{"formula": "hydroxyl-terminated monoclinic HfO2(-111) with 2.3 terminal and 2.3 bridged OH per nm²", "case": "those unreacted O-H bonds that were held in place (3 per cell) around the step O-H* + MoF6 → O-MoF5* + HF, 1.3 nm² cell", "xc": "finite-field PBEsol", "remark": "not checked against measurements; other bonds also changed, which the equation doesn't show; the product may have lower forms; each bond is taken as a local mode", "ΣI_IR of their stretches (after the step, E ∥ surface normal) [km/mol]": 58}
{"formula": "alpha-quartz SiO2", "case": "complex formed by a sulfur atom occupying an oxygen lattice site and a fluorine atom occupying an oxygen lattice site, charge 0, spin 1/2, about C1 symmetry, nucleus: F with 1 Si at 1.58 Å, part of the defect, 2.88 Å from the atom with the most spin", "xc": "PBEsol on HSE06 geometries", "remark": "this charge is never the stable one", "spin density integrated over the atom's Voronoi cell [electrons]": 0.001}